DFT results

| crystal | symmetry | theory | magnetic moment [μB per atom] |
|---|---|---|---|
| caesium hafnium iodide | Fm-3m | r2SCAN+rVV10 | 0.00 |
| LiThSnSb | P4/nmm | r2SCAN+rVV10 | 0.00 |
| CaAuAl | Pnma | PBE | 0.00 |
| TlInAs4P10 | Pnma | r2SCAN | 0.00 |
| FeRuP | Pnma | r2SCAN | 0.00 |
| CaCo2Al3Si4 | P-3m1 | r2SCAN | 0.00 |
| yttrium trifluoride | P-3c1 | r2SCAN | 0.00 |
| LaNiSnGe2 | I4mm | r2SCAN | 0.00 |
| SrGeN2 | I-42d | r2SCAN | 0.00 |
| TlCu3Se2 | C2/m | r2SCAN | 0.00 |
| NaHf4P5 | P63/mmc | r2SCAN | 0.00 |
| La3Co4Ge2Si2 | I4/mmm | r2SCAN | 0.00 |